DFT results

compound  space group  functional  cell length a [Å]  density [g/cc]  ⟨d$_{NN}$⟩ [Å]
Y$_4$As$_2$Te$_3$  P-43m  DFT (r2SCAN)  7.002  4.297  2.934